Simulation summary

the La-Rh-Zn compound La2Rh3Zn (R-3m, rhombohedral) was studied in r²SCAN, where its enthalpy of formation equals -0.75 eV atom⁻¹.